{"formula": "α-aluminium oxide", "case": "complex of a vacancy on the Al sublattice and a substitutional Zn impurity at the Al site, in its lowest form at each charge", "xc": "r2SCAN meta-GGA", "remark": "the pair may not be bound; the supercell may bias an open shell's anisotropy; not checked against measurements", "linear strain dependence of the formation energy under in-plane biaxial tension on (001), defect charge -3, Fermi level pinned at the valence band edge [meV/%]": -437, "strain derivative of the defect formation energy for uniaxial stress along [100] (tensile strain positive), charge state -3, EF at the VBM, minimum over defect orientations [meV/%]": -173, "max ∂E_form/∂ε for [100] uniaxial stress, tension positive, maximum taken over orientations, charge state q = -3, εF = VBM [meV/%]": -142}
{"formula": "Si(111) covered by 1 ML F (one per top Si atom)", "case": "etch step (*Si)3SiF + NF3(g) → (*Si)2SiF2 + *Si(NF2) (NF3 breaking the Si-Si back bond), 1.15 nm² cell", "xc": "r2SCAN+rVV10", "remark": "not checked against measurements; a ligand bridges two atoms, which the equation doesn't show; other bonds change too", "E(product) − E(separated reactants) [eV]": -0.71}
{"formula": "the reaction Ru(CH2CHCH2)2* + O* → Ru(CH2CHCH2)(CH2CHCH)* + OH* on Ru(0001)", "xc": "rev-vdW-DF2", "remark": "a lower path, on which other bonds change too, may exist; the barrier may be far too high, as the path may not begin at the reactant's lowest pose", "dTS(H-O), forming bond [Å]": 1.21, "zero-point vibrational energy correction to the forward reaction barrier [eV]": -0.10}
{"formula": "CuH adsorbed on Al/Cu-terminated η2-CuAl(001) (axes b < c < a)", "xc": "rev-vdW-DF2", "net charge of the adsorbed species by Bader analysis [e]": -1.00, "work function change upon adsorption at one adsorbate per 1.23 nm² [eV]": 0.19, "highest unscaled harmonic adsorbate frequency ω_max [cm-1]": 1382}
{"formula": "amorphous InGaZnO_x (In/Ga/Zn molar ratio 2/3/1)", "case": "Ga atom (bonded to 4 O; 3.55 Å from the defect) at an O vacancy with one H 6.0 Å away (charge -1; as H on metal; the missing O was bonded to 1 In and 2 Ga; the metals nearest to the vacant site are In at 2.0 Å, Zn at 2.3 Å, Ga at 2.5 Å, Ga at 3.0 Å and In at 3.1 Å)", "xc": "HSE06 on r2SCAN geometries", "remark": "such values missed their lab check; a learned potential made the glass; it may ionize in a larger cell; metals trap two of the electrons, and in HSE06 such forms are almost never as stable as charge +1", "C_Q(⁷¹Ga) [MHz]": 8.8}
{"formula": "short-circuited TiN(111)/ZrO₂(001)/TiN(111) capacitor with a polar Pca2_1 film and Ti-terminated electrodes", "case": "8 cation planes thick, rock-salt TiN strained to fit the film, abrupt single-domain model, polarization counted from cubic fluorite, with 1/2 F added for each outermost cation at its top interface, polarized toward the top interface", "xc": "PBEsol with a finer k-mesh on r2SCAN+rVV10 geometries", "remark": "not checked against measurements; includes any change in the interface's reconstruction", "energy change from the stoichiometric interface (relative to F2 at 0 K, uncorrected) [eV per F added]": -4.54}
{"formula": "BAs (F-43m) with Be on 3.12% of the B sites (1.1×10²¹ cm⁻³)", "case": "periodic array of neutral dopants, at the undoped r2SCAN lattice, no spin-orbit coupling", "xc": "HSE06 on r2SCAN geometries", "remark": "not checked against measurements", "valence band maximum minus Fermi energy for the pristine crystal with an equal number of holes in the rigid-band picture [eV]": 0.385, "g(EF) of the undoped host in the rigid-band model at equal hole concentration [per eV per cm³]": 4.7e+21}
{"formula": "cubic rhodium aluminide", "sg": "Pm3̄m, no. 221", "case": "neutral vacancy on the Al sublattice, rich limits set by the pure elements or spontaneous vacancies, ignoring other compounds", "xc": "PBEsol on r2SCAN geometries", "remark": "not checked against measurements", "formation energy under Rh-rich conditions [eV]": 0.05, "formation energy under Al-rich conditions [eV]": 1.98}